DFT results

Compound	Space group	Functional	Net magnetic moment [μB per atom]
HfAgSn$_{2}$	Pmma	DFT-r2SCAN	0.00